Calculated properties

At the DFT (PBEsol) level, atomic Se_ads on the (111) face of Cu (Fm-3m) (unreconstructed vicinal (557) surface with A-type steps (close-packed, square microfacet), terrace width 12.4 Å, one Se per 7.6 Å of step length, Se in the hcp hollow site at the terrace center, bound to 3 terrace Cu atoms) (remark: not checked against measurements) shows an energy relative to its best terrace site of 0.10 eV.
According to r2SCAN+rVV10 on rescaled PBEsol geometries, atomic F_ads on the (0001) face of Ru (P6_3/mmc) (close-packed A step (square-faceted riser), non-reconstructed (01-19) vicinal with terraces of mean width 10.5 Å bounded alternately by A and B steps, F midway between steps at an hcp hollow site with 3 terrace Ru neighbors, line density 1 F per 8.1 Å of step) (remark: not checked against measurements) has an energy relative to its best terrace site of 0.11 eV.